Li4Np3Se8 in R-3m by r2SCAN+rVV10 → hole mass (in the ab plane) 1.5 m_e, hole mass (along c) 2.1 m_e
monoclinic C₁₂H₁₄Br₂SiZr in No. 15 by r2SCAN+rVV10 → hole mass (along c) 2.8 m_e, hole mass (along b) 3.1 m_e
monoclinic Rb₂K₂RuO₄ in No. 12 by DFT (r2SCAN) → hole mass (at 16° from [101]) 42 m_e
BaCdF4 in Cmc21 by DFT (r2SCAN) → hole mass (along a) 0.72 m_e, hole mass (along c) 17 m_e
Rb2SeO4 in Pnma by DFT (r2SCAN) → hole mass (along a) 7.8 m_e, hole mass (along b) 12 m_e, hole mass (along c) 19 m_e
monoclinic CsLa₃CBr₆ in No. 12 by r2SCAN+rVV10 → hole mass (at 21° from a) 0.29 m_e, hole mass (at 21° from the normal to the ab plane) 0.43 m_e
orthorhombic NaCaAsO₄ in No. 62 by DFT (r2SCAN) → hole mass (along b) 2.9 m_e, hole mass (along a) 16 m_e, hole mass (along c) 33 m_e
monoclinic Ba₁₁Cd₆Sb₁₂ in No. 12 by r2SCAN+rVV10 → hole mass (along b) 0.14 m_e, hole mass (at 19° from the normal to the ab plane) 0.66 m_e, hole mass (at 19° from a) 1.4 m_e
trigonal BiZrSbO₆ in No. 163 by DFT (r2SCAN) → hole mass (in the ab plane) 0.67 m_e, hole mass (along c) 0.55 m_e
monoclinic HgV₂Cl₄ in No. 12 by r2SCAN+U+rVV10 → hole mass (along b) 0.27 m_e
CaBiF5 in P21/c by DFT (r2SCAN) → hole mass (at 3° from c) 2.6 m_e, hole mass (along b) 4.0 m_e, hole mass (at 3° from the normal to the bc plane) 9.3 m_e
orthorhombic Sr₂LaTaN₄ in No. 31 by DFT (r2SCAN) → hole mass (along a) 1.1 m_e, hole mass (along c) 2.6 m_e, hole mass (along b) 42 m_e
NaTl3Mo2O8 in P-3m1 by DFT (r2SCAN) → hole mass (in the ab plane) 1.7 m_e, hole mass (along c) 0.60 m_e
monoclinic C₁₉H₁₃N in No. 15 by r2SCAN+rVV10 → hole mass (at 3° from a) 3.0 m_e, hole mass (along b) 17 m_e, hole mass (at 3° from the normal to the ab plane) 18 m_e
monoclinic LiSrAsS₃ in No. 14 by DFT (r2SCAN) → hole mass (along c) 1.2 m_e, hole mass (along b) 1.8 m_e, hole mass (normal to the bc plane) 17 m_e
monoclinic TlNbCl₆ in No. 15 by r2SCAN+rVV10 → hole mass (at 2° from a) 3.6 m_e, hole mass (at 2° from the normal to the ab plane) 7.7 m_e, hole mass (along b) 9.3 m_e
SmErS2Br2 in Pmm2 by r2SCAN+rVV10 → hole mass (along b) 0.21 m_e, hole mass (along a) 1.1 m_e
monoclinic CeYCl₅ in No. 11 by r2SCAN+U → hole mass (at 2° from a) 3.5 m_e, hole mass (along b) 6.3 m_e, hole mass (at 2° from the normal to the ab plane) 20 m_e
monoclinic K₃LiNp₂O₆ in No. 12 by DFT (r2SCAN) → hole mass (along a) 22 m_e
triclinic C₁₈H₂₀CuN₂O₄ in No. 2 by r2SCAN+rVV10 → hole mass (at 5° from a) 1.1 m_e, hole mass (at 9° from b) 20 m_e
triclinic Rb₂SnTe₃ in No. 2 by r2SCAN+rVV10 → hole mass (at 18° from a) 0.55 m_e, hole mass (at 20° from c) 3.9 m_e, hole mass (at 19° from b) 6.5 m_e
orthorhombic Ba₃In₂WO₉ in No. 71 by DFT (r2SCAN) → hole mass (along a) 0.44 m_e, hole mass (along c) 18 m_e, hole mass (along b) 48 m_e
trigonal In₂TiF₆ in No. 164 by r2SCAN+U → hole mass (in the ab plane) 3.4 m_e, hole mass (along c) 4.2 m_e
monoclinic CrPaS₄ in No. 15 by DFT (r2SCAN) → hole mass (normal to the ab plane) 1.9 m_e, hole mass (along b) 2.3 m_e, hole mass (along a) 2.6 m_e
CdZnO2 in Pmn21 by DFT (r2SCAN) → hole mass (along b) 1.3 m_e, hole mass (along c) 1.7 m_e, hole mass (along a) 2.2 m_e
C14H10CdN2O5 in P2/c by r2SCAN+rVV10 → hole mass (along c) 16 m_e
trigonal SrPbMnCl₆ in No. 163 by r2SCAN+U+rVV10 → hole mass (in the ab plane) 2.3 m_e, hole mass (along c) 15 m_e
orthorhombic NiPt(NH₃)₄(C₂O₄)₂·4H₂O in No. 23 by r2SCAN+U+rVV10 → hole mass (along b) 2.6 m_e, hole mass (along a) 27 m_e
triclinic C₂₈H₃₆N₂ in No. 2 by r2SCAN+rVV10 → hole mass (at 14° from [01−1]) 7.7 m_e, hole mass (at 19° from [1−10]) 27 m_e
monoclinic NaHS₃ in No. 4 by DFT (r2SCAN) → hole mass (at 7° from a) 1.4 m_e, hole mass (along b) 2.8 m_e, hole mass (at 7° from the normal to the ab plane) 14 m_e
monoclinic Cs₃MoS₃ in No. 12 by r2SCAN+rVV10 → hole mass (along a) 2.5 m_e, hole mass (along b) 3.8 m_e, hole mass (normal to the ab plane) 6.7 m_e
triclinic C₁₂H₁₄BrCuN₂ in No. 2 by r2SCAN+rVV10 → hole mass (at 16° from [10−1]) 33 m_e